Calculated properties

At the DFT (PBEsol) level, TiNbN<sub>2</sub> (titanium niobium nitride) in P-3m1, trigonal shows an electrical resistivity at 300 K of 46.5 uOhm cm.
At the DFT (PBEsol) level, the Ti-Os compound TiOs in Pm-3m, cubic (in the unit cell of HfOs) shows an electrical resistivity at 300 K of 7.9 uOhm cm.
According to DFT (PBEsol), NbRh3 in Pm-3m has an electrical resistivity at 300 K of 8.2 uOhm cm.
At the r2SCAN meta-GGA level, MoP in P-6m2 shows an electrical resistivity at 300 K of 11.1 uOhm cm.
According to DFT (PBEsol), PdSe (palladium selenide) in P6<sub>3</sub>/mmc, hexagonal (remark: doubtful: the k-mesh, or the interpolation on it, may be too coarse) has an electrical resistivity at 300 K of 38.0 uOhm cm.
According to DFT (PBEsol), HfZrNb<sub>2</sub>N<sub>4</sub> (hafnium zirconium niobium nitride) in P-6m2, hexagonal has an electrical resistivity at 300 K of 26.4 uOhm cm.
According to DFT (PBEsol), the Nb-W compound NbW in Pm-3m, cubic has an electrical resistivity at 300 K of 4.0 uOhm cm.
At the r2SCAN meta-GGA level, ScTiN<sub>2</sub> (scandium titanium nitride) in P4/nmm, tetragonal (2/2 SL) shows an electrical resistivity at 300 K of 60.5 uOhm cm.
According to DFT (PBEsol), B2 YRh in Pm-3m, cubic (remark: doubtful) has an electrical resistivity at 300 K of 7.3 uOhm cm.
According to r2SCAN meta-GGA, rock-salt HfC in Fm-3m (at 8 GPa) has an electrical resistivity at 300 K of 11.6 uOhm cm. In the lab, HfC (cubic (A1), Fm-3m) at ambient pressure shows a resistivity of 37 μΩ cm.
According to r2SCAN meta-GGA, fcc Ir ((001) in-plane biaxial strain of -1.5%) has an electrical resistivity at 300 K of 4.3 uOhm cm. As measured, unstrained Ir (Fm-3m) has a resistivity of 5.3 μΩ cm (298 K, near room temperature).
At the DFT (PBEsol) level, CsCl-type MgAg shows an electrical resistivity at 300 K of 3.8 uOhm cm. In the lab, it shows a resistivity of 4.873 μΩ cm.